Computed values

When CaHg(CO$_3$)$_2$ (R$\bar{3}$) is calculated with r²SCAN, the electron effective mass m$_n$* (density of states) is 1.3 m_0, the N$_C$ (300 K) is 3.5e+19 cm⁻³, the E$_{CB2}$ − E$_{CB1}$ is 2.79 eV, the effective mass of holes is 2.2 m_0, the m*$_{DOS}$,h is 5.3 m_0 and the N$_v$ at 300 K is 3e+20 cm⁻³.
When TlIn(SeO$_4$)$_2$ (C2/m) is calculated with r²SCAN, the electron effective mass m$_n$* (density of states) is 0.53 m_0, the N$_C$ (300 K) is 9.6e+18 cm⁻³, the E$_{CB2}$ − E$_{CB1}$ is 1.66 eV, the effective mass of holes is 4.0 m_0, the m*$_{DOS}$,h is 7.1 m_0 and the N$_v$ at 300 K is 4.8e+20 cm⁻³.
When CsAg$_2$NbCl$_8$ (cesium silver niobium chloride) (P$\bar{1}$) is calculated with r²SCAN+rVV10, the electron effective mass m$_n$* (density of states) is 2.2 m_0, the N$_C$ (300 K) is 8e+19 cm⁻³, the E$_{CB2}$ − E$_{CB1}$ is 0.22 eV, the effective mass of holes is 1.5 m_0, the m*$_{DOS}$,h is 2.2 m_0 and the N$_v$ at 300 K is 7.9e+19 cm⁻³.
When RbCuIrBr$_6$ (rubidium copper iridium bromide) (C2) is calculated with r²SCAN+rVV10, the electron effective mass m$_n$* (density of states) is 5.6 m_0, the N$_C$ (300 K) is 3.3e+20 cm⁻³, the E(next same-spin CB) − E(lowest CB) is 1.85 eV, the energy offset to the CBM of the other spin channel is 1.87 eV, the effective mass of holes is 7.3 m_0 and the m*$_{DOS}$,h is 6.5 m_0.